DFT results

CuAl2-type Zr2Rh, (101) slab, thickness t = 4.2 Å by WC (remark: doubtful: it includes the strain energy of another functional's geometry) => surface energy 1.99 J m⁻²
B2 VFe, (110) slab, thickness t = 16.1 Å by PET-OMat-S (machine-learned potential) => surface energy 2.39 J m⁻²
ScZnAlO4 (R3m), (11-20) slab, thickness t = 4.8 Å by PBEsol => surface energy 1.39 J m⁻²
ZrTiN (Cmmm), (010) slab, thickness t = 7.7 Å by SevenNet-l3i5 (machine-learned potential) => surface energy 1.47 J m⁻²
CaFe2PAs (I4mm), (100) slab, thickness t = 5.8 Å by SevenNet-l3i5 (machine-learned potential) => surface energy 1.26 J m⁻²
NbMn (Cmmm), (010) slab, thickness t = 8.9 Å by PET-OMat-S (machine-learned potential) => surface energy 1.78 J m⁻²
NaSnN (P6_3mc), (11-20) slab, thickness t = 5.0 Å by PBEsol => surface energy 0.94 J m⁻²
Li2TaNbO6 (Amm2), (010) slab, thickness t = 10.0 Å by PBE => surface energy 0.18 J m⁻²
ordered CdS0.5Te0.5 (R3m), (11-20) slab, thickness t = 4.4 Å by rSCAN (remark: doubtful: it includes the strain energy of another functional's geometry) => surface energy 0.23 J m⁻²
AgAuSSe (R3m), (11-20) surface, 4.0 Å film by LDA => surface energy 0.25 J m⁻²
InGaPAs (Pm), (010) slab, thickness t = 14.2 Å by PBEsol => surface energy 0.64 J m⁻²
In3AsSb2 (P-3m1), (10-10) slab, thickness t = 14.2 Å by MACE-MPA-0 (machine-learned potential) => surface energy 0.35 J m⁻²